Computed values

[DFT-PBE] HfZr3O8 (Amm2), -0.75% biaxial strain in the (001) plane: electron effective mass = 0.87 m0
[DFT-PBEsol] Mg2SrP2 (P-3m1, trigonal), on the lattice of SrMg2As2: electron effective mass = 0.39 m0